clean monoclinic HfO2(-111) slab, surface Hf atom (bonded to 6 O, and to O of the adsorbate; 0.8 Å below the adsorbate-free surface's top heavy atom) beside adsorbed atomic O, adsorption density 0.76 nm⁻²
functional: PBEsol ΔSCF on r²SCAN+rVV10 geometries
remark: its lab check passed, but had no case like this; its calibration, in a metal, may not carry over; less sure for a transition metal in a compound
core-level Hf 4f7/2 binding energy (from the vacuum level of the adsorbate-free surface, calibrated to one measured line): 21.16 eV